Simulation summary

- melt-quenched amorphous InGaZnO4 (quench rate 3 K/ps), In atom (bonded to 6 O; 3.33 Å from the defect) at an O vacancy holding one H (charge +1; as H on metal; the missing O was bonded to 3 Ga; nearest metals Ga at 1.6 Å, Ga at 2.1 Å, Ga at 2.7 Å, Ga at 2.8 Å and In at 3.3 Å): HSE06 on r²SCAN geometries (remark: such values missed their lab check, which had only other elements; a learned potential made the glass; includes a lasting rearrangement of the glass) C_Q(¹¹⁵In) 163 MHz